PBE+U predicts that Cs2CuCrF6 [I4/mmm, #139] has a maximum local spin moment of 2.930 Bohr magnetons.